DFT results

TiZr₂NbN₂ (Amm2), on the lattice of HfZr2TiN2 | hybrid DFT (HSE06) | theoretical electronic band gap: 0.0 eV
GaIn₃P₃As (Amm2), +1% biaxial strain in the (001) plane | GW (G0W0 from r2SCAN) | theoretical electronic band gap: 1.2 eV
strontium metavanadate (C2/m), at 6 GPa | hybrid DFT (HSE06) | theoretical electronic band gap: 3.8 eV
Sn3GeO8 (Immm) | hybrid DFT (HSE06) | theoretical electronic band gap: 2.9 eV
Al₅As₂P₃ (R3m), +1.5% biaxial strain in the (0001) plane | hybrid DFT (HSE06) | theoretical electronic band gap: 2.1 eV
GeSiO₄ (Cmmm), +1.5% shear strain between [001] and [100] | PBEsol0 | theoretical electronic band gap: 5.9 eV
Pb₅S₂Se₂Te (R3m), -2% uniaxial strain along [0001] | hybrid DFT (HSE06) | theoretical electronic band gap: 0.7 eV
calcium metasilicate (Imma) | r2SCAN50+SOC | theoretical electronic band gap: 9.9 eV
MgSnP2 (I-42d), +1.2% uniaxial strain along [110] | BLYP | theoretical electronic band gap: 1.2 eV
ZrTiPd (Cmcm) | LDA (VWN) | theoretical electronic band gap: 0.0 eV
GaAgSTe (I2₁2₁2₁) | LC-ωPBE | theoretical electronic band gap: 6.1 eV
GaIn₃P₃Sb (Pm) | hybrid DFT (HSE06) | theoretical electronic band gap: 0.2 eV